Simulation summary

| Compound | Symmetry | Method | Result |
|---|---|---|---|
| Rb2NaAu7 intermetallic | Cmmm, no. 65 | r2SCAN meta-GGA | ρ_calc 9.82 g/cm³; signed distance to the hull of all other phases (positive above) 48 meV/atom; E_coh 2.93 eV/atom; total DOS at the Fermi energy 0.24 per eV per atom |
| LaCu7O12 (lanthanum copper oxide) | Im-3, no. 204 | r2SCAN+DMFT at 600 K, paramagnetic | effective mass enhancement from dynamical mean-field theory 1.30; γ_DMFT per f.u. 23.7 mJ/(mol K²); maximum root-mean-square z component of the instantaneous local moment in DMFT 0.96 μ_B; max. long-lived local moment m_z (DMFT, PM phase) 0.10 μ_B; paramagnetic DFT+DMFT gap 0.0 eV |